Computed values

VTiO₄ (010) (Cmmm, no. 65), 6.5 Å film by DFT (LDA) → electronic density of states near the Fermi level (within about 0.2 eV) 0.332 states/eV per atom, spin polarization near E_F 96.14 %, maximum site-projected spin moment 0.914 μ_B
Bi₂YLi₃ (101̄0) (P3̄m1, no. 164), 16.1 Å film by DFT-PBE (remark: doubtful) → electronic density of states near the Fermi level (within about 0.2 eV) 0.097 states/eV per atom
B20 rhodium germanide by DFT (LDA) (remark: doubtful) → electronic density of states near the Fermi level (within about 0.2 eV) 0.218 states/eV per atom
ZnMnOTe (P3m1, no. 156) by DFT-PBE → electronic density of states near the Fermi level (within about 0.2 eV) 0.074 states/eV per atom, spin polarization near E_F 53.86 %, maximum site-projected spin moment 4.434 μ_B
Mg5In (P-62m), (10-10) surface, 14.4 Å film by DFT-PBE (remark: doubtful) → electronic density of states near the Fermi level (within about 0.2 eV) 0.502 states/eV per atom
NiCo (112̄0) (R3̄m, no. 166), 6.1 Å film by DFT-PBEsol → electronic density of states near the Fermi level (within about 0.2 eV) 1.310 states/eV per atom, maximum site-projected spin moment 1.887 μ_B
Ta₂HfSi₆, thin film exposing the (001) face, about 13 Å thick ({0001} on the underlying hexagonal axes) by DFT-PBE (remark: doubtful) → electronic density of states near the Fermi level (within about 0.2 eV) 0.442 states/eV per atom
PtAu (P-6m2), (11-20) surface, 6.9 Å film by DFT-PBEsol → electronic density of states near the Fermi level (within about 0.2 eV) 0.746 states/eV per atom
nickel monosilicide, thin film exposing the (010) face, about 10 Å thick, with Co for the outermost Ni by AM05 → electronic density of states near the Fermi level (within about 0.2 eV) 0.425 states/eV per atom, spin polarization near E_F -8.74 %, maximum site-projected spin moment 0.076 μ_B
Al₄Ag (101̄1) (R3̄m, no. 166), 10.0 Å film by DFT-PBEsol (remark: doubtful) → electronic density of states near the Fermi level (within about 0.2 eV) 0.311 states/eV per atom
epsilon-titanium hydride (101), 5.0 Å film by DFT-PBEsol → electronic density of states near the Fermi level (within about 0.2 eV) 0.682 states/eV per atom
NbTaPdS₆ (Cm, no. 8), two-dimensional crystal, 2 layers by PBE+D3(BJ) → electronic density of states near the Fermi level (within about 0.2 eV) 0.156 states/eV per atom
GeSiCSn (P3m1), (11-20) surface, 5.6 Å film by DFT-PBE → electronic density of states near the Fermi level (within about 0.2 eV) 0.333 states/eV per atom
NiPtSi₂ (Pmc2₁, no. 26) by r2SCAN+rVV10+SOC → electronic density of states near the Fermi level (within about 0.2 eV) 0.231 states/eV per atom
TiZrSi₂ (Pmn2₁, no. 31) by DFT-PBEsol → electronic density of states near the Fermi level (within about 0.2 eV) 0.297 states/eV per atom
Mo₂W₃ (100) (C2/m, no. 12), 6.4 Å film by revPBE → electronic density of states near the Fermi level (within about 0.2 eV) 0.969 states/eV per atom